{"formula": "Fm-3m LiF(100) on Fm-3m LiH(100)", "xc": "r2SCAN+rVV10", "work of separation [J/m²]": 0.898, "shortest distance across [Å]": 2.00, "interface dipole [eV]": -0.846}
{"formula": "P4/mmm MnPt(101) on P63/mmc Os(0001)", "xc": "r2SCAN+rVV10", "work of separation [J/m²]": 4.91, "shortest distance across [Å]": 2.73, "contact potential [eV]": -0.415}
{"formula": "ZrNi2Al5", "sg": "I4/mmm", "xc": "r2SCAN+rVV10", "work of adhesion to Al(111) by r2SCAN+rVV10 [J/m²]": 2.65}
{"formula": "BP (110) grown on BaS (100), lattice match 2", "xc": "r2SCAN+rVV10", "work of separation [J/m²]": 0.490, "shortest distance across [Å]": 3.30, "interface dipole [eV]": 1.03}